DFT results

Q: What does rev-vdW-DF2 give for CH3CHCHC adsorbed on Si/Ti-terminated C54-TiSi2(131) (axes a < b < c)?
A: The closest C(ads)–Si(surf) contact is 1.89 Å, the closest C(ads)–Ti(surf) contact is 2.23 Å, the closest H(ads)–Ti(surf) contact is 2.06 Å, the longest C-C bond length in the adsorbate is 1.51 Å and the longest C-H bond length in the adsorbate is 1.14 Å.

Task: estimate the rev-vdW-DF2 result for CH3 adsorbed on Si-terminated tetragonal WSi2(112) precovered with 12.9 O per nm² (1.24 nm² cell) (remark: the surface itself rearranges; may include a further rebuilding of the surface).
Answer: closest C(ads)–Si(surf) contact 1.87 Å and length of the C–H bond in the adsorbed state 1.10 Å

Task: estimate the rev-vdW-DF2 result for CH₂* on Si-terminated NiSi₂(111) precovered by CH₃* at 3.5 nm⁻² (1.15 nm² cell).
Answer: closest C(ads)–Si(surf) contact 1.83 Å, closest C(ads)–Ni(surf) contact 2.10 Å and length of the C–H bond in the adsorbed state 1.10 Å